DFT results

Calculations on In2Ga2NSb3 [P3m1, No. 156] (sheared by +3.6% between the [11-20] and [0001] axes) with DFT-r2SCAN yield a mean distance to the nearest neighbour of 2.472 Å, a shortest distance from In to its first shell of neighbours of 2.144 Å and a longest distance from In to its first shell of neighbours of 2.488 Å. Calculations on TiTaCN [P31m] (on the lattice of VTaCN) with DFT-r2SCAN yield a mean distance to the nearest neighbour of 2.046 Å and a mean distance from the Ti site to its first shell of neighbours of 2.090 Å. Calculations on YSc2InN4 [Pmmm, No. 47] ((010)-plane biaxial strain: +2.25%, cell clamped out of plane) with DFT-r2SCAN yield a mean distance to the nearest neighbour of 2.347 Å, a shortest distance from Y to its first shell of neighbours of 2.350 Å and a longest distance from Y to its first shell of neighbours of 2.385 Å. Calculations on InBiO4 [P2/c, No. 13] (lattice parameters set to YBiO4 values) with DFT-r2SCAN yield a mean distance to the nearest neighbour of 2.102 Å and a mean distance from the In site to its 8 nearest neighbours of 2.419 Å.